Formula, System, Theory, Remark, Core-level In 3d binding-energy shift (relative to its element's mean in the defect-free film) [eV]
amorphous In-Ga-Zn oxide (In:Ga:Zn = 3:1:2), "In atom (with a share of the trapped electrons; neighbours O at 2.13, 2.17, 2.39 and 2.42 Å; nearest metal Zn at 2.63 Å; 2.0 Å from the defect) at an O vacancy (charge 0; the missing O was bonded to 3 In and 1 Zn; nearest metals Zn at 1.5 Å, In at 2.0 Å, In at 2.4 Å, In at 2.7 Å and In at 3.4 Å)", HSE06 ΔSCF on r2SCAN geometries, not checked against measurements; a learned potential made the glass; includes a lasting rearrangement of the glass, -0.51